DFT results

rhombohedral InBi in R-3m, #166; PBE (remark: doubtful: it includes the strain energy of another functional's geometry); energy relative to the P4/nmm structure 71.73 meV/atom
orthorhombic BiOF in Pbcm, #57; r²SCAN; energy relative to the P4/nmm structure -2.07 meV/atom
orthorhombic SnO in Pmn21, #31; LDA; energy relative to the P4/nmm structure 104.4 meV/atom; shear modulus (Hill average) 15.16 GPa; Young's modulus (Hill average) 37.87 GPa; Poisson's ratio (Hill average) 0.249
tetragonal WS3 in P4/ncc, #130; LDA (remark: doubtful: it includes the strain energy of another functional's geometry); energy relative to the P4/nmm structure -304.0 meV/atom
cubic ZrAg in Pm-3m, #221; EAM (force field); energy relative to the P4/nmm structure 44.56 meV/atom
cubic WO3 in Pm-3m, #221; r²SCAN (remark: doubtful: it includes the strain energy of another functional's geometry); energy relative to the P4/nmm structure 33.62 meV/atom
cubic NiCu in Pm-3m, #221; EAM (force field); energy relative to the P4/nmm structure 55.57 meV/atom
rhombohedral CoNi in R-3m, #166; LDA (remark: doubtful: it includes the strain energy of another functional's geometry); energy relative to the P4/nmm structure 1.55 meV/atom